First-principles data

At the HSEsol level, corundum-type titanium(III) oxide shows a total magnetic moment per atom of 0.0 Bohr magnetons per atom.

According to r²SCAN, Mn5Ge2Si (space group Cmcm) has a total magnetic moment per atom of 1.8 Bohr magnetons per atom.

At the r²SCAN level, NaAg16Hg6RuSi8O32 (space group C2) (remark: the magnetic order is undecided) shows a total magnetic moment per atom of 0.0 Bohr magnetons per atom.

According to r²SCAN, Mg11GdSi12O36 (space group Pmm2) has a total magnetic moment per atom of 0.0 Bohr magnetons per atom.